First-principles data

Q: What does a test of r2SCAN+rVV10's magnetic order (no splitting calculated) give for K2CuCl4·2H2O [P42/mnm] (remark: not an altermagnet)?
A: The mean altermagnetic splitting in HSE06 is 0.000 eV.

Q: What does r2SCAN give for SiSe2 [Ibam]?
A: The net moment is 0.0 μB per atom.